Simulation summary

crystal & space group & case & method & remark & result \\
\hline
β-Si$_{3}$N$_{4}$(0001) surface terminated with 6.0 NH$_{2}$ and 6.0 NH per nm² & - & band of the bend of NH bonded to two Si (one mode per cell) at the reacting site before the step N-MoF5* + NH3 → N-MoF4(NH2)* + HF (earlier: MoF6 binds at N-H and loses F as HF; one surface proton had also moved), 1.5 nm² supercell & r2SCAN+rVV10 & not checked against measurements & integrated IR absorption intensity per cell, polarised along the surface normal 4.7 km/mol \\
SiCl$_{4}$ on unpassivated, bare W(110) & - & adsorbed without dissociation, 0.88/nm² & rev-vdW-DF2 & at best metastable, as a reacted form is lower in r2SCAN+rVV10 & shortest adsorbate–surface Cl–W distance 2.77 Å \\
elemental silicon (Si) & Fd$\bar{3}$m, No. 227 & W on an interstitial site at the Shockley partial with a 30° angle between Burgers vector and dislocation line, Burgers vector 1/6⟨112⟩, line along ⟨110⟩, glide plane (111), core structure: glide set, with its core atoms paired along the line, one defect per 15.4 Å of line & r²SCAN & this method missed its lab check & defect–dislocation interaction energy, attraction counted as positive, Fermi energy 0.14 eV above the valence band edge 0.16 eV; defect–dislocation interaction energy, attraction counted as positive, Fermi energy 0.73 eV above the valence band edge 0.11 eV \\
dehydrated a-SiO$_{2}$ (strained, exposed Si sites, 1.4 free OH nm⁻²) & - & Si atom (bonded to 3 O and C, and to O of the surface) of intact adsorbed Si(nPr)(OMe)3, coverage 0.69 × 10¹⁴ cm⁻² & r2SCAN on r2SCAN+rVV10 geometries & one small patch, and a learned potential made the glass; the surface is metastable, as it has a lower form & Q$_{Bader}$ of Si (ground state) 3.08 e; q$_{Bader}$(Si) with the core hole (hole charge included) 2.84 e; extra electrons in the adsorbate's Bader volumes with the core hole relative to the ground state (overestimate of charge transfer) 0.23 \\
hydroxylated m-HfO$_{2}$($\bar{1}$11) (2.3 terminal OH nm⁻², 2.3 bridging OH nm⁻²) & - & reaction O-Hf(NEtMe)3* → O-HfH(NEtMe)2* + MeN=CHMe (β-hydride elimination; following O-H* + Hf(NEtMe)4 → O-Hf(NEtMe)3* + HNEtMe; the grafted Hf is bonded to two O of the surface), surface cell area 1.31 nm² & transition-state theory on ωB97M-V//r2SCAN+rVV10 & not checked against measurements; the products lie above the transition state & base-10 logarithm of the barrier-crossing rate constant in s⁻¹ at 100 °C -12.7; base-10 logarithm of the barrier-crossing rate constant in s⁻¹ at 200 °C -7.2; base-10 logarithm of the barrier-crossing rate constant in s⁻¹ at 300 °C -3.6; base-10 logarithm of the barrier-crossing rate constant in s⁻¹ at 400 °C -1.1 \\
hafnium zirconate (HfZrO$_{4}$) & Pc, No. 7 & O$_{\mathrm{i}}$-H$_{\mathrm{i}}$ pair, polar orthorhombic phase, Hf and Zr in alternate (001) planes, charge 0, spin 1/2, about C1 symmetry, nucleus: Zr with 8 O at 2.08 to 2.25 Å, 2.23 Å from the atom with the most spin & DD-PBE0 on HSE06 geometries & this charge is never the stable one & ⁹¹Zr quadrupole coupling constant C$_{Q}$ 23.7 MHz; net spin within the atom's Voronoi cell -0.011 electrons \\
Pca2₁ HfO$_{2}$ with 6.25% Ti on the cation sites & - & film orientation (111), biaxial strain -1%, one Hf$_{30}$Ti$_{2}$O$_{64}$ SQS, switching path: uniform, via tetragonal & r²SCAN & not checked against measurements; the tetragonal structure is distorted & ferroelectric switching barrier 68.2 meV per formula unit; total energy change on polarization reversal with the dopant configuration frozen 0.1 meV per formula unit; spontaneous polarization P$_{s}$ (half the switched charge along c) 54.1 μC/cm2 \\
the reaction H2* → 2 H* on Ni/Si-terminated NiSi(111) & - & - & r2SCAN+rVV10//rev-vdW-DF2 & not checked against measurements & reaction energy with each species adsorbed separately -1.43 eV \\
amorphous InGaZnO4 of low density (5.24 g/cm³) & - & Zn atom (bonded to 4 O; 2.47 Å from the defect) at interstitial H (charge +1; as a hydroxyl; nearest metals Zn at 2.4 Å, Zn at 2.5 Å, In at 2.7 Å, Ga at 3.5 Å and In at 3.6 Å) & r²SCAN & such values missed their lab check; a learned potential made the glass & ⁶⁷Zn quadrupole coupling constant (C_Q) 19.8 MHz; asymmetry parameter η of the electric field gradient tensor 0.56 \\
HCOOH(ads) on PhEt/Mo(110) (PhEt coverage 1.7 nm⁻²) & - & 1.75 nm² cell, PhEt: ethylbenzene & RPBE//rev-vdW-DF2 & the same calculation in rev-vdW-DF2 missed its lab check on clean surfaces; the search may have missed a lower arrangement of the layer; the clean surface's cell may differ in width & change in E$_{ads}$ with respect to the pristine surface (positive = less strongly bound) 0.25 eV \\
the gas-phase dissociative ionization e⁻ + MoH2Cl3 → MoHCl3⁺ + H + 2 e⁻ & - & - & r2SCAN-D4//ωB97X-D3(BJ) & not checked against measurements & reaction threshold energy from thermochemistry at 0 K 10.64 eV \\
surface reaction AlF$_{3}$_ads → AlF$_{2}$_ads + F_ads on single-crystal Ir(111) & - & - & rev-vdW-DF2 & this method puts whole depositions too far uphill & reaction energy with each species adsorbed separately 1.04 eV \\